Simulation summary

At the PET-OMat-S (machine-learned potential) level, AgAlPtRu (space group F-43m) shows a cell volume per atom of 15 Å^3/atom.
At the hybrid DFT (HSE06) level, ordered Zn0.5Cd0.5Se2 (space group P2_1/c) shows a unit cell dimension a of 6.480 angstrom, a length of lattice vector b of 6.503 angstrom, a unit-cell edge length c of 6.500 angstrom, a D_calc of 5.986 g/cc, a mean nearest-neighbour (NN) spacing of 2.476 angstrom and a lattice angle β of the conventional cell of 90.56 °.